BaRh2Si9 (C2/c), (010) surface by DFT (r2SCAN) (remark: may be polar) → E_surf 1.25 J/m²
(10-14)-oriented L11 silver antimony telluride surface by r2SCAN+rVV10 → E_surf 0.40 J/m²
Se2 Te1 Y2 (Pnma, No. 62) by rev-vdW-DF2 → D_calc 5.93 g/cm³, ΔE vs. competing phases 1 meV/atom
ordered MgTe0.25Se0.5S0.25 (R-3m, No. 166) by r2SCAN+rVV10 → calculated E_gap 0.94 eV
Cu2 Hg1 In2 S5 (Cm, No. 8) by DFT (r2SCAN) → D_calc 5.39 g/cm³, ΔE vs. competing phases 13 meV/atom, cohesive energy 3.33 eV/atom
Ag3 In1 Sr2 (Cm, No. 8) by DFT (r2SCAN) → D_calc 6.39 g/cm³, ΔE vs. competing phases 30 meV/atom, cohesive energy 2.78 eV/atom, N(E_F) 0.63 per eV per atom
C1 Ga1 Y3 (Pm-3m, No. 221) by DFT (r2SCAN) → ΔH_f -0.60 eV/atom
(10-1)-oriented Dy2 Mg1 O6 Ti1 surface (P2_1/c, No. 14) by DFT (r2SCAN) → E_surf 1.59 J/m²
(301)-oriented Os1 Ta8 surface (I4/mmm, No. 139) by r2SCAN+rVV10 → work function Φ 4.84 eV
As3 Cu1 (Pmmn, No. 59) by DFT (r2SCAN) → ΔH_f -0.01 eV/atom
Ca4 Fe9 O17 (P1, No. 1) by r2SCAN+U+rVV10 → ΔH_f -2.14 eV/atom
Li2MgTiO4 (I-4m2) by hybrid DFT (HSE06) → calculated E_g^dir 3.60 eV, D_calc 3.52 g/cm³, ΔE vs. competing phases 30 meV/atom
Ca1 Ge1 Te2 (Pm, No. 6) by DFT (r2SCAN) → EPC constant λ at a p-type doping level of 0.05 holes/atom (r2SCAN) 1.042, ω_log (r2SCAN, 0.05 holes/atom) 4.4 meV, r2SCAN-based critical temperature for superconductivity in anisotropic theory under p-type doping of 0.05 holes per atom 3.9 K, superconducting T_c at 0.05 holes/atom (r2SCAN) 3.8 K
Bi1 La3 Se6 (Cmc2_1, No. 36) by DFT (r2SCAN) (remark: without LO-TO splitting) → ω_max(Γ) 190 1/cm
TaCo2B2 (I4/mmm), (114) surface, no spin by DFT (r2SCAN) → work function Φ 4.58 eV
O4 Sr1 Tb2 (Pnma, No. 62) by hybrid DFT (HSE06) (remark: 4f levels left out) → calculated E_gap 5.16 eV
MoSe2 (R3m) by a thermal average over PBEsol's bands (fitted to HSE06's) → conductivity effective mass of holes from the HSE06 band structure 0.773 m_0
Ba1 Gd2 O4 (Pnma, No. 62) by hybrid DFT (HSE06) → calculated E_gap 4.68 eV
verbeekite (palladium diselenide) by r2SCAN+rVV10 (remark: only rough, in a semimetal) → principal plasma energy ratio ħω_p,mid/ħω_p,max 0.69
S7 Sc5 (C2/m, No. 12) by r2SCAN+rVV10 → ΔH_f -2.19 eV/atom
La4 P3 S1 (Cmmm, No. 65) by r2SCAN+rVV10 → magnetic moment 0.00 μ_B/atom
In3 Se4 (R-3m, No. 166) by DFT (PBEsol) → ΔH_f -0.50 eV/atom
zinc diselenide (P-42_1m, No. 113) by DFT (r2SCAN) → calculated E_gap 1.47 eV
CdIn2Se2S2 (F-43m) by r2SCAN+rVV10 → D_calc 5.43 g/cm³, ΔE vs. competing phases 16 meV/atom, cohesive energy 3.35 eV/atom
O5 Y2 Zr1 (Cmcm, No. 63) by r2SCAN, of the electrons alone, at long wavelengths → birefringence 0.048, index of refraction 1.908
monoclinic Ga2S3 (Cc) by the Bethe-Salpeter equation for an X-ray absorption spectrum (on r2SCAN's bands) (remark: at one of S's 3 sites) → Bethe–Salpeter S 1s photoabsorption cross section at the lowest-energy peak 0.38 Mb
O6 Ti2 Zr1 (P1, No. 1) by hybrid DFT (HSE06) → calculated E_gap 4.38 eV
CuIn2AsSe2 (I-4m2) by r2SCAN+rVV10 → K_0 63 GPa
europium dibromide (Pnnm, No. 58) by DFT (r2SCAN) → V/N 37.3 A^3/atom
Ni1 V8 (I4/mmm, No. 139) by r2SCAN, quasi-harmonic to first order → r2SCAN-calculated average linear thermal expansivity at room temperature 7.9 ×10⁻⁶ K⁻¹, linear thermal expansivity α averaged from 300 K to 1000 K using the r2SCAN meta-GGA 8.7 ×10⁻⁶ K⁻¹, average Grüneisen parameter at room temperature (r2SCAN) 1.54, r2SCAN thermal pressure coefficient at room temperature 4.65 MPa/K
Si1 Ta1 Ti1 (Fddd, No. 70) by DFT (r2SCAN) → magnetic moment 0.00 μ_B/atom
Ga4SnSb2Te (I-42m) by hybrid DFT (HSE06) → calculated E_gap 0.77 eV